DFT results

When S-site-doped 2H-WS2 (P63/mmc) with an atomic ratio Cl/(S + Cl) of 1% (3.7×10²⁰ cm⁻³) (layered crystal in bulk form, ordered neutral dopants, lattice vectors from the r2SCAN+rVV10-relaxed undoped crystal) is calculated with r²SCAN+rVV10 (remark: not checked against measurements), the mean linear lattice strain if the cell were freed is -0.038 %, the lattice strain along c if the cell were freed is -0.058 %, the lattice strain perpendicular to c if the cell were freed is -0.029 %, the linear lattice strain per dopant density is -1.04 Å³ and the calculated change in the band gap from the dopants' lattice strain alone is -0.003 eV.
When 3C-SiC:P (F-43m, 1.56% of C sites, [P] = 7.6×10²⁰ cm⁻³) (periodic neutral impurities, r2SCAN lattice of the undoped host) is calculated with r²SCAN (remark: not checked against measurements), the mean linear lattice strain if the cell were freed is 0.291 %, the linear lattice strain per dopant density is 3.85 Å³ and the calculated change in the band gap from the dopants' lattice strain alone is 0.006 eV.
We ran r²SCAN on Si:Te (Fd-3m, 3.12 at.% substitutional, N_Te = 1.5×10²¹ cm⁻³) (periodic neutral impurities, r2SCAN lattice of the undoped host) and found that its mean linear lattice strain if the cell were freed is 0.521 % and its linear lattice strain per dopant density is 3.36 Å³.
We ran r²SCAN on Te-substituted Si3Ge (P-4m2, 4.17% of the Si sublattice, dopant concentration 1.5×10²¹ cm⁻³) (ordered alloy, periodic array of neutral dopants, site beside 2 Si and 2 Ge, at the undoped r2SCAN lattice, site symmetry mm2) (remark: not checked against measurements; another form is close in energy, and other methods may prefer it; rough, as the carriers share unlike valleys) and found that its mean linear lattice strain if the cell were freed is 0.606 %, its lattice strain along c if the cell were freed is 0.666 %, its lattice strain perpendicular to c if the cell were freed is 0.575 %, its linear lattice strain per dopant density is 4.02 Å³ and its calculated change in the band gap from the dopants' lattice strain alone is 0.036 eV.
We ran r²SCAN on heavily doped Ge (Fd-3m) with As substituting for 0.781% of the host atoms (3.4×10²⁰ cm⁻³) (periodic neutral impurities, r2SCAN lattice of the undoped host) (remark: rough, as the carriers share unlike valleys) and found that its mean linear lattice strain if the cell were freed is 0.099 % and its linear lattice strain per dopant density is 2.89 Å³.
We ran r²SCAN on In-substituted beta-Ga2O3 (C2/m, Ga-site fraction 1.67%, dopant concentration 6.3×10²⁰ cm⁻³) (periodic array of neutral dopants, site beside 6 O, at the undoped r2SCAN lattice) (remark: not checked against measurements) and found that its mean linear lattice strain if the cell were freed is 0.179 %, its lattice strain along a if the cell were freed is 0.210 %, its lattice strain along b if the cell were freed is 0.214 %, its lattice strain normal to a and b if the cell were freed is 0.114 %, its linear lattice strain per dopant density is 2.83 Å³ and its calculated change in the band gap from the dopants' lattice strain alone is -0.042 eV.
We ran r²SCAN on 3C-SiC:Al (F-43m, 1.56% of Si sites, [Al] = 7.6×10²⁰ cm⁻³) (periodic neutral impurities, r2SCAN lattice of the undoped host) (remark: not checked against measurements) and found that its mean linear lattice strain if the cell were freed is 0.089 %, its linear lattice strain per dopant density is 1.18 Å³ and its calculated change in the band gap from the dopants' lattice strain alone is 0.002 eV.
When Si-doped InAs (F-43m, 2.8×10²⁰ cm⁻³, 1.56% of As sites substituted) (neutral dopants in a periodic supercell, undoped r2SCAN+rVV10 lattice parameters) is calculated with r²SCAN (remark: not checked against measurements), the mean linear lattice strain if the cell were freed is -0.017 %, the linear lattice strain per dopant density is -0.61 Å³ and the calculated change in the band gap from the dopants' lattice strain alone is 0.003 eV.
When SnO2:Hf (P42/mnm, 2.08% of Sn sites, [Hf] = 5.7×10²⁰ cm⁻³) (periodic neutral impurities, r2SCAN lattice of the undoped host) is calculated with r²SCAN (remark: not checked against measurements), the mean linear lattice strain if the cell were freed is 0.020 %, the lattice strain along c if the cell were freed is 0.006 %, the lattice strain perpendicular to c if the cell were freed is 0.027 %, the linear lattice strain per dopant density is 0.35 Å³ and the calculated change in the band gap from the dopants' lattice strain alone is -0.006 eV.
When heavily doped Ge (Fd-3m) with N substituting for 0.781% of the host atoms (3.4×10²⁰ cm⁻³) (periodic neutral impurities, r2SCAN lattice of the undoped host) is calculated with r²SCAN, the mean linear lattice strain if the cell were freed is -0.238 % and the linear lattice strain per dopant density is -6.96 Å³.
We ran r²SCAN on InGaZnO4 (R3m) containing 1.4×10²¹ cm⁻³ of Se_O defects (2.78% of O sites) (crystal with Ga and Zn in separate layers, periodic array of neutral dopants, site beside 1 Ga and 3 Zn, at the undoped r2SCAN lattice, site symmetry m) (remark: not checked against measurements; another form is close in energy, and other methods may prefer it) and found that its mean linear lattice strain if the cell were freed is 0.704 %, its lattice strain along c if the cell were freed is 1.127 %, its lattice strain perpendicular to c if the cell were freed is 0.492 %, its linear lattice strain per dopant density is 5.16 Å³ and its calculated change in the band gap from the dopants' lattice strain alone is -0.092 eV.
When InGaZnO4 (R3m) containing 3.1×10²¹ cm⁻³ of Be_Zn defects (25% of Zn sites) (Ga and Zn occupying separate layers, ordered neutral dopants, lattice vectors from the r2SCAN-relaxed undoped crystal) is calculated with r²SCAN (remark: not checked against measurements), the mean linear lattice strain if the cell were freed is -0.994 %, the lattice strain along c if the cell were freed is -1.894 %, the lattice strain perpendicular to c if the cell were freed is -0.544 %, the linear lattice strain per dopant density is -3.24 Å³ and the calculated change in the band gap from the dopants' lattice strain alone is 0.138 eV.
We ran r²SCAN on Si3Ge (P-4m2) with In on 2.08% of the Ge sites (2.5×10²⁰ cm⁻³) (ordered alloy, periodic array of neutral dopants, at the undoped r2SCAN lattice) (remark: not checked against measurements) and found that its mean linear lattice strain if the cell were freed is 0.082 %, its lattice strain along c if the cell were freed is 0.160 %, its lattice strain perpendicular to c if the cell were freed is 0.043 %, its linear lattice strain per dopant density is 3.28 Å³ and its calculated change in the band gap from the dopants' lattice strain alone is 0.000 eV.
We ran r²SCAN on ZnO (P63mc) at a doping level of 2.6×10²¹ cm⁻³ (6.25% substitution of Zn by Y) (periodic neutral impurities, r2SCAN lattice of the undoped host) (remark: not checked against measurements) and found that its mean linear lattice strain if the cell were freed is 1.192 %, its lattice strain along c if the cell were freed is 0.671 %, its lattice strain perpendicular to c if the cell were freed is 1.453 %, its linear lattice strain per dopant density is 4.51 Å³ and its calculated change in the band gap from the dopants' lattice strain alone is -0.044 eV.
We ran r²SCAN on SiGe (F-43m) with Sb on 1.56% of the Ge sites (3.7×10²⁰ cm⁻³) (ordered alloy, periodic array of neutral dopants, at the undoped r2SCAN lattice) (remark: not checked against measurements) and found that its mean linear lattice strain if the cell were freed is 0.102 %, its linear lattice strain per dopant density is 2.79 Å³ and its calculated change in the band gap from the dopants' lattice strain alone is 0.005 eV.
When heavily Hf-doped ZnO (P6₃mc) at a doping level of 5.9×10²⁰ cm⁻³ (1.39% of Zn replaced) (periodic neutral impurities, r2SCAN lattice of the undoped host) is calculated with r²SCAN (remark: not checked against measurements), the mean linear lattice strain if the cell were freed is 0.266 %, the lattice strain along c if the cell were freed is 0.179 %, the lattice strain perpendicular to c if the cell were freed is 0.310 %, the linear lattice strain per dopant density is 4.53 Å³ and the calculated change in the band gap from the dopants' lattice strain alone is -0.010 eV.
When In-doped SiGe (F-43m, 8.7×10²⁰ cm⁻³, 3.7% of Ge sites substituted) (chemically ordered alloy, periodic neutral impurities, r2SCAN lattice of the undoped host) is calculated with r²SCAN (remark: not checked against measurements), the mean linear lattice strain if the cell were freed is 0.315 %, the linear lattice strain per dopant density is 3.63 Å³ and the calculated change in the band gap from the dopants' lattice strain alone is 0.015 eV.
When 3C-SiC:Te (F-43m, 0.926% of C sites, [Te] = 4.5×10²⁰ cm⁻³) (periodic neutral impurities, r2SCAN lattice of the undoped host) is calculated with r²SCAN (remark: not checked against measurements), the mean linear lattice strain if the cell were freed is 0.298 %, the linear lattice strain per dopant density is 6.66 Å³ and the calculated change in the band gap from the dopants' lattice strain alone is 0.006 eV.
We ran r²SCAN on SiC (polytype 3C, space group F-43m, dopant Te, Si-site dopant occupancy 6.25%, concentration 3.0×10²¹ cm⁻³) (periodic neutral impurities, r2SCAN lattice of the undoped host) (remark: not checked against measurements) and found that its mean linear lattice strain if the cell were freed is 0.868 %, its linear lattice strain per dopant density is 2.87 Å³ and its calculated change in the band gap from the dopants' lattice strain alone is 0.017 eV.
When SiC (polytype 3C, space group F-43m, dopant P, Si-site dopant occupancy 6.25%, concentration 3.0×10²¹ cm⁻³) (periodic neutral impurities, r2SCAN lattice of the undoped host) is calculated with r²SCAN (remark: not checked against measurements), the mean linear lattice strain if the cell were freed is -0.261 %, the linear lattice strain per dopant density is -0.86 Å³ and the calculated change in the band gap from the dopants' lattice strain alone is -0.005 eV.
We ran r²SCAN on 3C-SiC:Bi (F-43m, 0.926% of C sites, [Bi] = 4.5×10²⁰ cm⁻³) (periodic neutral impurities, r2SCAN lattice of the undoped host) (remark: not checked against measurements) and found that its mean linear lattice strain if the cell were freed is 0.358 %, its linear lattice strain per dopant density is 8.00 Å³ and its calculated change in the band gap from the dopants' lattice strain alone is 0.007 eV.
When C-doped SiGe (F-43m, 3.7×10²⁰ cm⁻³, 1.56% of Ge sites substituted) (chemically ordered alloy, periodic neutral impurities, r2SCAN lattice of the undoped host) is calculated with r²SCAN (remark: not checked against measurements), the mean linear lattice strain if the cell were freed is -0.336 %, the linear lattice strain per dopant density is -9.17 Å³ and the calculated change in the band gap from the dopants' lattice strain alone is -0.016 eV.
We ran r²SCAN on C-substituted Si3Ge (P-4m2, 12.5% of the Ge sublattice, dopant concentration 1.5×10²¹ cm⁻³) (chemically ordered alloy, periodic neutral impurities, r2SCAN lattice of the undoped host) (remark: not checked against measurements) and found that its mean linear lattice strain if the cell were freed is -1.355 %, its lattice strain along c if the cell were freed is -1.412 %, its lattice strain perpendicular to c if the cell were freed is -1.327 %, its linear lattice strain per dopant density is -8.99 Å³ and its calculated change in the band gap from the dopants' lattice strain alone is -0.086 eV.
We ran r²SCAN on SnO2 (P42/mnm) with H on 3.12% of the O sites (1.7×10²¹ cm⁻³) (periodic array of neutral dopants, at the undoped r2SCAN lattice) (remark: not checked against measurements) and found that its mean linear lattice strain if the cell were freed is 0.366 %, its lattice strain along c if the cell were freed is 0.505 %, its lattice strain perpendicular to c if the cell were freed is 0.296 %, its linear lattice strain per dopant density is 2.12 Å³ and its calculated change in the band gap from the dopants' lattice strain alone is -0.133 eV.
We ran r²SCAN on ZnO (P63mc) at a doping level of 2.6×10²¹ cm⁻³ (6.25% substitution of O by Se) (periodic neutral impurities, r2SCAN lattice of the undoped host) (remark: not checked against measurements) and found that its mean linear lattice strain if the cell were freed is 1.424 %, its lattice strain along c if the cell were freed is 1.660 %, its lattice strain perpendicular to c if the cell were freed is 1.307 %, its linear lattice strain per dopant density is 5.38 Å³ and its calculated change in the band gap from the dopants' lattice strain alone is -0.068 eV.
We ran r²SCAN on SnO2:Si (P42/mnm, 2.08% of Sn sites, [Si] = 5.7×10²⁰ cm⁻³) (periodic neutral impurities, r2SCAN lattice of the undoped host) (remark: not checked against measurements) and found that its mean linear lattice strain if the cell were freed is -0.267 %, its lattice strain along c if the cell were freed is -0.342 %, its lattice strain perpendicular to c if the cell were freed is -0.229 %, its linear lattice strain per dopant density is -4.64 Å³ and its calculated change in the band gap from the dopants' lattice strain alone is 0.096 eV.
When Bi-doped InP (F-43m, 6.1×10²⁰ cm⁻³, 3.12% of P sites substituted) (neutral dopants in a periodic supercell, undoped r2SCAN+rVV10 lattice parameters) is calculated with r²SCAN (remark: not checked against measurements), the mean linear lattice strain if the cell were freed is 0.414 %, the linear lattice strain per dopant density is 6.76 Å³ and the calculated change in the band gap from the dopants' lattice strain alone is -0.073 eV.
We ran r²SCAN on F-doped In2O3 (Ia-3, 9.5×10²⁰ cm⁻³, 2.08% of O sites substituted) (periodic neutral impurities, r2SCAN lattice of the undoped host) (remark: not checked against measurements) and found that its mean linear lattice strain if the cell were freed is 0.221 %, its linear lattice strain per dopant density is 2.31 Å³ and its calculated change in the band gap from the dopants' lattice strain alone is -0.038 eV.
When Ge:C (Fd-3m, 3.12 at.% substitutional, N_C = 1.4×10²¹ cm⁻³) (periodic neutral impurities, r2SCAN lattice of the undoped host) is calculated with r²SCAN, the mean linear lattice strain if the cell were freed is -1.157 % and the linear lattice strain per dopant density is -8.47 Å³.
We ran r²SCAN on heavily Sb-doped Si3Ge (P-4m2) with 2.08% substitution on the Si sublattice (7.5×10²⁰ cm⁻³) (ordered alloy, periodic array of neutral dopants, site beside 2 Si and 2 Ge, at the undoped r2SCAN lattice, site symmetry mm2) (remark: not checked against measurements; another form is close in energy, and other methods may prefer it; rough, as the carriers share unlike valleys) and found that its mean linear lattice strain if the cell were freed is 0.255 %, its lattice strain along c if the cell were freed is 0.327 %, its lattice strain perpendicular to c if the cell were freed is 0.219 %, its linear lattice strain per dopant density is 3.38 Å³ and its calculated change in the band gap from the dopants' lattice strain alone is 0.012 eV.
When the F-43m phase of InAs with Bi-for-As substitution at 6.25% of the As positions (doping level 1.1×10²¹ cm⁻³) (neutral dopants in a periodic supercell, undoped r2SCAN+rVV10 lattice parameters) is calculated with r²SCAN (remark: not checked against measurements), the mean linear lattice strain if the cell were freed is 0.629 %, the linear lattice strain per dopant density is 5.66 Å³ and the calculated change in the band gap from the dopants' lattice strain alone is -0.104 eV.
When InGaZnO4 (R3m) containing 3.1×10²¹ cm⁻³ of Ti_In defects (25% of In sites) (Ga and Zn occupying separate layers, ordered neutral dopants, lattice vectors from the r2SCAN-relaxed undoped crystal) is calculated with r²SCAN (remark: not checked against measurements), the mean linear lattice strain if the cell were freed is -0.406 %, the lattice strain along c if the cell were freed is -0.231 %, the lattice strain perpendicular to c if the cell were freed is -0.494 %, the linear lattice strain per dopant density is -1.32 Å³ and the calculated change in the band gap from the dopants' lattice strain alone is 0.043 eV.